Computed values

formula  space group  case  functional  workfunction [eV]
monoclinic NbPd(100) slab  C2/m, #12  9.1 Å slab  r2SCAN  4.35